Calculated properties

When Sc2MgB6 [Cmmm, #65] is calculated with r2SCAN, the density is 3.35 g/cm³, the energy above competing phases is -1 meV/atom, the cohesive energy is 5.88 eV/atom and the states at Fermi level is 0.17 per eV per atom.

When copper(III) oxide (Cu2O3) [Fdd2, #43] is calculated with r2SCAN, the shear modulus is 56 GPa and the Young's modulus is 144 GPa.

We ran r2SCAN on Sc7Ni2Ga [P42/nmc, #137] and found that its density is 4.17 g/cm³, its energy above competing phases is -3 meV/atom, its cohesive energy is 4.42 eV/atom and its states at Fermi level is 0.74 per eV per atom.

We ran r²SCAN+rVV10 on TlSn2Br5 [Pna21, #33] and found that its formation energy is -0.87 eV per atom.

We ran Boltzmann equation in PET-MAD, on a structure that the potential relaxed and DFT didn't on Rb2BaSiTe4 [P212121, #19] (temperature: 300) and found that its share of the lattice thermal conductivity that is tunnelling between modes at 300 K by the Boltzmann equation in a learned potential is 54.93 %, its share of the heat-carrying phonons' scattering that is by four-phonon collisions at 300 K by the Boltzmann equation in a learned potential is 13.3 %, its free path beyond which half of the heat is carried at 300 K by the Boltzmann equation in a learned potential is 6.3 nm, its lattice thermal conductivity along a at 300 K by the Boltzmann equation in a learned potential is 0.24 W/(m K), its lattice thermal conductivity along b at 300 K by the Boltzmann equation in a learned potential is 0.26 W/(m K) and its lattice thermal conductivity along c at 300 K by the Boltzmann equation in a learned potential is 0.24 W/(m K).

We ran HSE06 on Cs2WOF6 [Cm, #8] and found that its calculated band gap is 6.72 eV.

We ran G₀W₀@r²SCAN on ordered Sr0.5Ca0.5N2 [P4/mmm, #123] and found that its narrowing of the bands at the Fermi level by G0W0 from r2SCAN is -1 %, its occupied bandwidth by G0W0 from r2SCAN is 2.61 eV and its quasiparticle weight Z at the Fermi level by G0W0 from r2SCAN is 0.58.

When InTaO3 [Fd-3m] is calculated with HSE06, the calculated band gap is 0.00 eV.

We ran r²SCAN+rVV10 on Cd2ZnO3 [Imm2] and found that its density is 6.48 g/cm³, its energy above competing phases is 100 meV/atom and its cohesive energy is 3.48 eV/atom.

We ran PBEsol on TiNbRu4Ga2 [P4/mmm, #123] and found that its bulk modulus is 244 GPa.

When LiAlSi7As2 [P3m1] (temperature: 300) is calculated with HSE06, the lattice thermal conductivity in its best direction at 300 K by the Boltzmann equation in HSE06 is 40.31 W/(m K), the mean lattice thermal conductivity with one isotope of each element at 300 K by the Boltzmann equation in HSE06 is 29.05 W/(m K), the share of the heat-carrying phonons' scattering that is by four-phonon collisions at 300 K by the Boltzmann equation in HSE06 is 8.8 %, the free path beyond which half of the heat is carried at 300 K by the Boltzmann equation in HSE06 is 94.3 nm, the lattice thermal conductivity along a at 300 K by the Boltzmann equation in HSE06 is 40.31 W/(m K) and the lattice thermal conductivity along b at 300 K by the Boltzmann equation in HSE06 is 40.31 W/(m K).

When the (10-10) surface of RuAl6Ge2 [P-62m] is calculated with r2SCAN, the work function is 3.97 eV.